- wurtzite GaN (P63mc), Cd on Ga's site next to a vacancy of Ga: HSE06 (remark: Cd_Ga–v_Ga(-4) may not be converged; Cd_Ga–v_Ga can rearrange into a lower defect) transition level (4-/3-) above E_v 3.05 eV, transition level (4-/3-) below E_c 0.15 eV
- scheelite-type strontium chromate(VI), V_Cr: HSE06 donor level (0/+) above E_v 2.92 eV, donor level (0/+) below E_c 0.93 eV, acceptor level (-/0) above E_v 3.68 eV, acceptor level (-/0) below E_c 0.17 eV
- MgHg2S3 (Cmc2_1, no. 36), Hg_i: r2SCAN+rVV10 with HSE06 band edges (remark: further charges may be stable) transition level (0/2+) above E_v 1.69 eV, transition level (0/2+) below E_c 0.06 eV
- diamond cubic elemental silicon, nearest-neighbor Cr_i–Al_Si pair: HSE06 donor level (0/+) above E_v 0.27 eV, donor level (0/+) below E_c 0.87 eV
- trilithium niobate (P2/c, no. 13), Li_Nb: HSE06 (remark: further charges may be stable) transition level (0/2+) above E_v 1.08 eV, transition level (0/2+) below E_c 4.40 eV, acceptor level (-/0) above E_v 1.88 eV, acceptor level (-/0) below E_c 3.60 eV, double acceptor level (2-/-) above E_v 2.26 eV, double acceptor level (2-/-) below E_c 3.22 eV
- witherite (BaCO3) (Pnma), O vacancy, site 8d at 0.08 0.04 0.82: DD-RSH-CAM double donor level (+/2+) above E_v 3.45 eV, double donor level (+/2+) below E_c 5.65 eV, donor level (0/+) above E_v 4.57 eV, donor level (0/+) below E_c 4.53 eV, acceptor level (-/0) above E_v 8.12 eV, acceptor level (-/0) below E_c 0.98 eV
- Na4CdU3N8 (R-3m, no. 166), V_Cd: r2SCAN with HSE06 band edges (remark: further charges may be stable) triple donor level (2+/3+) above E_v 0.54 eV, triple donor level (2+/3+) below E_c 1.74 eV, transition level (2-/2+) above E_v 0.57 eV, transition level (2-/2+) below E_c 1.70 eV
- CaGa4O7 (C2/c, no. 15), V_O: DD-RSH-CAM (remark: further charges may be stable) transition level (0/2+) above E_v 4.37 eV, transition level (0/2+) below E_c 2.15 eV
- SrCa2BiN (P4/mmm), V on Ca's site: r2SCAN+rVV10 with HSE06 band edges (remark: further charges may be stable) double donor level (+/2+) above E_v 0.34 eV, double donor level (+/2+) below E_c 0.49 eV, donor level (0/+) above E_v 0.58 eV, donor level (0/+) below E_c 0.25 eV
- Zn4P6N12S (I-43m, no. 217), V_N: DD-RSH-CAM (remark: further charges may be stable) transition level (+/3+) above E_v 1.02 eV, transition level (+/3+) below E_c 5.83 eV, transition level (-/+) above E_v 3.74 eV, transition level (-/+) below E_c 3.11 eV, double acceptor level (2-/-) above E_v 6.33 eV, double acceptor level (2-/-) below E_c 0.51 eV
- zincblende cadmium(II) selenide (F-43m, no. 216), Cd_i: DD-RSH-CAM (remark: further charges may be stable) double donor level (+/2+) above E_v 1.96 eV, double donor level (+/2+) below E_c 0.06 eV, donor level (0/+) above E_v 2.00 eV, donor level (0/+) below E_c 0.01 eV
- zinc-blende AlAs (F-43m), Al vacancy: HSE06 (remark: further charges may be stable) transition level (-/+) above E_v 0.78 eV, transition level (-/+) below E_c 1.31 eV, double acceptor level (2-/-) above E_v 1.26 eV, double acceptor level (2-/-) below E_c 0.84 eV, triple acceptor level (3-/2-) above E_v 1.42 eV, triple acceptor level (3-/2-) below E_c 0.67 eV
- Pb2NbO2(SeO3)2Cl (P2_1, no. 4), Tl_Pb, site 2a at 0.18 0 0.2: r2SCAN with HSE06 band edges (remark: further charges may be stable) transition level (-/+) above E_v 1.05 eV, transition level (-/+) below E_c 2.54 eV
- In2Te2Se (Cc, no. 9), V_Te, site 4a at 0.15 0.28 0.9: DD-RSH-CAM (remark: further charges may be stable) transition level (0/2+) above E_v 0.63 eV, transition level (0/2+) below E_c 1.31 eV, transition level (2-/0) above E_v 1.41 eV, transition level (2-/0) below E_c 0.53 eV
- tetraboron carbide (Cm, no. 8), Cl_C, site 2a at 0.57 0 0.92: DD-RSH-CAM transition level (2-/0) above E_v 3.22 eV, transition level (2-/0) below E_c 0.80 eV
- Zn2GeSiN4 (P21), Ge vacancy: r2SCAN with HSE06 band edges double donor level (+/2+) above E_v 1.29 eV, double donor level (+/2+) below E_c 2.86 eV, donor level (0/+) above E_v 1.92 eV, donor level (0/+) below E_c 2.24 eV, acceptor level (-/0) above E_v 2.56 eV, acceptor level (-/0) below E_c 1.60 eV
- ferroelectric orthorhombic hafnium(IV) oxide, nearest-neighbor O_i–Zr_Hf pair: r2SCAN (remark: the host may rearrange around Zr_Hf–O_i(+2)) transition level (0/2+) above E_v 0.07 eV
- distrontium divanadate (C2/m, no. 12), Cl_O, site 2c at 0 0 0.5: HSE06 (remark: further charges may be stable) donor level (0/+) above E_v 3.72 eV, donor level (0/+) below E_c 1.17 eV
- α-mercury(II) sulfide, Cl_S: r2SCAN+rVV10 with HSE06 band edges transition level (-/+) above E_v 1.73 eV, transition level (-/+) below E_c 0.48 eV
- Ge2SiS4 (P21/c), S on Ge's site, site 4e at 0.03 0.17 0.28: DD-RSH-CAM transition level (0/2+) above E_v 0.70 eV, transition level (0/2+) below E_c 2.69 eV, transition level (2-/0) above E_v 1.74 eV, transition level (2-/0) below E_c 1.65 eV
- pucherite (bismuth vanadium tetraoxide), Cl_O, site 8d at 0.15 0.31 0.04: r2SCAN with HSE06 band edges donor level (0/+) above E_v 2.56 eV, donor level (0/+) below E_c 1.17 eV
- NaYRuH6 (F-43m, no. 216), Mg_Y: r2SCAN with HSE06 band edges (remark: further charges may be stable) triple donor level (2+/3+) above E_v 0.29 eV, triple donor level (2+/3+) below E_c 3.66 eV, double donor level (+/2+) above E_v 0.71 eV, double donor level (+/2+) below E_c 3.23 eV, transition level (-/+) above E_v 1.38 eV, transition level (-/+) below E_c 2.56 eV
- Li4TaNb3O12 (R3, no. 146), V_O, site 9b at 0.01 0.38 0.47: DD-RSH-CAM (remark: further charges may be stable) double donor level (+/2+) above E_v 4.77 eV, double donor level (+/2+) below E_c 1.47 eV, donor level (0/+) above E_v 5.29 eV, donor level (0/+) below E_c 0.95 eV
- SbO(AsO4) (P2_12_12_1, no. 19), Fe_Sb: HSE06 donor level (0/+) above E_v 0.41 eV, donor level (0/+) below E_c 3.56 eV, acceptor level (-/0) above E_v 1.56 eV, acceptor level (-/0) below E_c 2.40 eV, double acceptor level (2-/-) above E_v 2.47 eV, double acceptor level (2-/-) below E_c 1.50 eV